Calculated properties

Task: estimate the r²SCAN result for a neutral V vacancy in TaV2Si6 in C222 (36-atom cell).
Answer: mean outward shift of the defect site's first shell of neighbours -0.035 Å and largest shift of a host atom 0.119 Å

Task: estimate the r²SCAN result for a neutral Hf vacancy in HfAg3 in P4/nmm (32-atom cell).
Answer: mean outward shift of the defect site's first shell of neighbours -0.074 Å and largest shift of a host atom 0.304 Å

Task: estimate the r²SCAN result for a neutral Hg vacancy (site 3 of 7) in Hg7SeTe6 in Cm (42-atom cell).
Answer: mean outward shift of the defect site's first shell of neighbours -0.270 Å and largest shift of a host atom 0.293 Å

Task: estimate the r²SCAN result for a neutral Pd-site vacancy (site 3 of 3) in Ca4RhPd3 in P4/mmm (32 atoms per supercell).
Answer: mean outward shift of the defect site's first shell of neighbours 0.020 Å and largest shift of a host atom 0.025 Å